First-principles data

Q: What does r2SCAN+rVV10 give for Mo2O6·H2O [No. 2]?
A: The enthalpy of formation is -1.82 eV atom⁻¹.

Q: What does r2SCAN+rVV10 give for Se2TaTl3 [No. 187]?
A: The enthalpy of formation is -0.49 eV atom⁻¹.

Q: What does r²SCAN give for Na2O20PSi2Sr2Ti4V [No. 1]?
A: The enthalpy of formation is -3.06 eV atom⁻¹.

Q: What does r²SCAN give for ScTcZnZr [No. 216]?
A: The enthalpy of formation is -0.35 eV atom⁻¹.

Q: What does r2SCAN+rVV10 give for magnesium thiocyanate [No. 12]?
A: The enthalpy of formation is -0.30 eV atom⁻¹.

Q: What does r²SCAN give for InPd3S2Sn [No. 166]?
A: The enthalpy of formation is -0.49 eV atom⁻¹.

Q: What does r2SCAN+rVV10 give for MgIn2Cl4 [I4/mmm]?
A: The enthalpy of formation is -1.49 eV atom⁻¹.

Task: estimate the HSE06+D3 result for BrLuSe [No. 59].
Answer: enthalpy of formation -2.06 eV atom⁻¹

Q: What does r2SCAN+rVV10 give for B2MoO6 [No. 8]?
A: The enthalpy of formation is -2.30 eV atom⁻¹.

Q: What does r2SCAN+rVV10 give for magnesium selenate [No. 63]?
A: The enthalpy of formation is -1.62 eV atom⁻¹.
Experimentally, MgSeO4 (phase not stated) has a formation enthalpy of -968.04 kJ/mol, or -1.6722 eV/atom (298 K).

Q: What does r²SCAN give for Ge2K2O7Si2 [No. 164]?
A: The enthalpy of formation is -2.38 eV atom⁻¹.

Q: What does r²SCAN give for zinc(II) selenide [No. 225]?
A: The enthalpy of formation is -0.53 eV atom⁻¹.
In experiments on ZnSe (F-43m), the formation enthalpy is -163.2 kJ/mol, or -0.8457 eV/atom (298 K).

Task: estimate the r2SCAN+rVV10 result for Ag4CoO8Sc3 [No. 166].
Answer: enthalpy of formation -2.10 eV atom⁻¹

Task: estimate the r²SCAN result for CaH6LuRu [No. 216].
Answer: enthalpy of formation -0.60 eV atom⁻¹

Q: What does r²SCAN give for Bi2ClLuO4 [No. 123]?
A: The enthalpy of formation is -2.21 eV atom⁻¹.

Q: What does r2SCAN+rVV10 give for BaCuSn2 [No. 63]?
A: The enthalpy of formation is -0.53 eV atom⁻¹.